First-principles data

an B interstitial at the Σ3 (112)[1-10] symmetric tilt grain boundary of CsCl-type NiAl (solute concentration per unit boundary area: 1.24 nm⁻²) was studied in DFT-r2SCAN, where its shortest B-Ni distance equals 1.88 Å, its shortest B-Al distance equals 2.14 Å, its Bader charge of the B solute equals -1.46 e and its expansion normal to the boundary, relative to the clean one equals 0.06 Å.